DFT results

Within r²SCAN, a (301) slab of Mo-Ga compound MoGa<sub>2</sub> (Fddd) is found to have a surface energy γ of 1.58 J/m^2.
Mg<sub>2</sub>Hf<sub>2</sub>HgB<sub>7</sub> (magnesium hafnium mercury boride) (P-3m1) was studied in r²SCAN, where its volume per atom equals 11.2 Å³/atom.
Within r²SCAN, Lu<sub>3</sub>Zr<sub>13</sub>C<sub>14</sub> (lutetium zirconium carbide) (Pm-3m) is found to have a bulk elastic modulus of 192 GPa.
In the lab, ZnSe (F-43m) shows a bulk modulus of 60 GPa (zincblende). zinc blende ZnSe was studied in r²SCAN+rVV10, where its bulk elastic modulus equals 68 GPa.
Within r²SCAN, Rh<sub>3</sub>InTe<sub>2</sub>S<sub>3</sub> (P2<sub>1</sub>2<sub>1</sub>2<sub>1</sub>) is found to have an ε<sub>∞</sub> (r2SCAN) of 23.42.
Sc<sub>3</sub>Ge<sub>6</sub>SbTe<sub>12</sub> (10-1) (P-1) was studied in r²SCAN, where its surface energy γ equals 0.23 J/m^2.
Within r²SCAN, Th3Al2C (I4/mmm) is found to have a formation energy from the elements of -0.05 eV/atom.
Sr<sub>2</sub>CuVO<sub>6</sub> (strontium copper vanadium oxide) (Fm-3m) was studied in r²SCAN, where its net spin moment equals 0.00 Bohr magnetons per atom.
Within r²SCAN+rVV10, the (210) surface of Cs10Mg7Zn3As10 (Pmm2) is found to have an E<sub>vac</sub> − E<sub>CBM</sub> (semilocal DFT) of 2.33 eV and an ionization potential (semilocal DFT) of 3.30 eV.
Within r²SCAN+rVV10, C<sub>8</sub>O<sub>15</sub>S (01-15) (R3) is found to have a surface energy γ of 0.12 J/m^2.
the Rh-Au-Bi compound RhAuBi<sub>2</sub> (P-3m1) was studied in r²SCAN, where its modulus of elasticity in shear equals 24 GPa and its Young modulus equals 66 GPa.
TiNiZn2 (Fm-3m) was studied in r²SCAN, where its volume per atom equals 13.1 Å³/atom.